DFT results

compound & symmetry & theory & remark & result \\
\hline
Fe6Co & R-3m & rVV10 & - & C13 110.3 GPa; C33 326.7 GPa; C44 80.50 GPa; maximum site-projected spin moment 2.533 Bohr magnetons; MCA energy (positive for easy-axis anisotropy) 0.002 meV per atom; magnetocrystalline anisotropy energy density (positive for an easy axis) 0.034 MJ/m³ \\
Ta2W3Mo4 & P-3m1 & HSE06 hybrid DFT & - & density of states within about 0.2 eV of the Fermi energy 0.266 states/eV per atom \\
NaGaGeO4 & I-4 & PBEsol+D3(BJ) & doubtful: it relaxed to a cell whose proportions differ from the given one's by over 8% & C13 38.38 GPa; C33 38.91 GPa; C44 30.35 GPa; Hill-averaged Poisson ratio 0.290; speed of sound (longitudinal, polycrystalline) 4.354 km s⁻¹; polycrystalline shear wave velocity 2.369 km s⁻¹ \\
MgCdHgSe3 & C2221 & PET-MAD-S 1.6+D3(BJ) (machine-learned potential) & - & heat of formation -0.81 eV atom⁻¹ \\